Within r²SCAN, Sc<sub>4</sub>MnMgS<sub>8</sub> [F-43m] is found to have a mean atomic volume of 21 A^3/atom.
HfLa<sub>2</sub>Te<sub>5</sub> [Pnma] was studied in HSE06, where its calculated minimum direct band gap equals 0.88 eV and its calculated SOC-corrected band gap equals 0.62 eV.
Ca<sub>2</sub>Ge [Fm-3m] was studied in HSE06, where its calculated band gap equals 1.0 eV.
Within r²SCAN, HfNa<sub>2</sub>TeO<sub>6</sub>(110) [P2<sub>1</sub>/c] is found to have an ionization energy of 5.7 eV.
Within r²SCAN, Ti<sub>5</sub>Si<sub>2</sub>Te<sub>2</sub> [Cmce] is found to have a calculated band gap of 0.0 eV.
Within r2SCAN+U, Rh<sub>3</sub>NiSbO<sub>8</sub> [R-3m] is found to have a calculated band gap of 0.2 eV.
Within r²SCAN, Ni<sub>48</sub>Si<sub>16</sub>C [Fm-3m] (without spin polarization) is found to have a mean atomic volume of 10 A^3/atom.
Within r²SCAN, FeCaO<sub>4</sub> [I4<sub>1</sub>/amd] is found to have a shear modulus G of 28 GPa and a Young's modulus (Y) of 75 GPa.
Within r²SCAN, Zn<sub>2</sub>CuNi [Fm-3m] is found to have a mean atomic volume of 12 A^3/atom.
Within r²SCAN, WGe(210) [P2<sub>1</sub>3] is found to have a surface energy γ of 1.9 J/m^2.
Within HSE06, Bi<sub>2</sub>Ba<sub>4</sub>O [I4mm] is found to have a calculated minimum direct band gap of 1.07 eV and a calculated SOC-corrected band gap of 0.49 eV.
Sr<sub>3</sub>B<sub>2</sub>N<sub>4</sub>(321) [Pm-3m] was studied in r²SCAN (remark: may be polar), where its surface energy γ equals 1.2 J/m^2.
LiCu [P4/nmm] was studied in r2SCAN+rVV10, where its ΔE<sub>f</sub> equals 0.1 eV/atom.
Within r2SCAN+rVV10, Ni12Ge3Te2 [I-4m2] is found to have a mean atomic volume of 13 A^3/atom.
Within the RPA on two polymorphs (on r2SCAN's orbitals), AgKSe [P6<sub>3</sub>/mmc] is found to have an E<sub>RPA</sub> − E<sub>RPA</sub>(other polymorph) of -16 meV per atom.
Within r2SCAN+D4, 1T-HfSe<sub>2</sub> [P-3m1] is found to have a ΔE<sub>f</sub> of -1.6 eV/atom.
Within r²SCAN, Rh<sub>5</sub>Ge<sub>3</sub>(100) [Pbam] is found to have a hydrogen adsorption energy calculated with the r²SCAN functional of -0.13 eV, a CH<sub>3</sub> adsorption energy (r2SCAN) of 0.56 eV and a r2SCAN adsorption energy of H relative to that of CH<sub>3</sub> of -0.69 eV.
Within RPBE, the (10-10) surface of LaCuZn4 [P-6m2] is found to have a N adsorption energy (RPBE) of -1.08 eV.
BiTe(0001) [R-3m] was studied in r²SCAN, where its surface energy γ equals 0.1 J/m^2.
In experiments on In (phase not stated), the mean surface energy is 0.674 J/m² (high temperature, printed temperature unit doubtful). fcc In was studied in r2SCAN+rVV10, where its elongation of the equilibrium crystal shape equals 1, its ECS flatness equals 1, its mean surface energy of the equilibrium morphology equals 0.53 J/m^2, its formation energy of a 5 nm nanoparticle equals 0.104 eV/atom and its sphericity of the Wulff shape equals 0.98.
Ni<sub>3</sub>Mn<sub>3</sub>As<sub>4</sub>O<sub>16</sub> [R32] was studied in r2SCAN+U (remark: the magnetic order is undecided), where its net magnetic moment μ equals 0.2 μ_B/atom.
BeSc<sub>2</sub>B<sub>2</sub>C(10-12) [P-6m2] was studied in r²SCAN, where its surface energy γ equals 2.3 J/m^2.
CaCs<sub>2</sub>GeO<sub>4</sub> [I-4] was studied in r2SCAN+U, scaled to measurement, where its Mn²⁺ emission energy (r2SCAN+U) equals 2.31 eV.
Within r²SCAN, Ti<sub>2</sub>Hf(21-30) [P6/mmm] is found to have a surface energy γ of 2.2 J/m^2.